First-principles data

crystal  space group  theory  average nearest-neighbor distance around Rh (CN = 6) [angstrom]  average nearest-neighbor distance around Al (CN = 6) [angstrom]
Cu3AlRh2O6  C2/m, #12  PBEsol  2.032  1.925